Simulation summary

| formula | system | theory | result |
|---|---|---|---|
| gaseous AgO⁻ | triplet, anion of: silver monoxide | ωB97X-D3(BJ) | zero-point energy 0.023 eV; harmonic wavenumber 364 cm-1 |
| gaseous InHCl⁺ | singlet, cation of: chlorohydridoindium | ωB97X-D3(BJ) | zero-point energy 0.212 eV |